Al₃In₃B₂N₈ in Cmm2, neutral Al vacancy defect (site 2 of 2), 32-atom cell, from the pure elements | OFR2 (remark: doubtful: it includes the strain energy of another functional's geometry) | formation energy: 7.27 eV
CdMgCs₂SbAs in I2₁2₁2₁ | PBEsol | volume per atom: 33.0 Å3/atom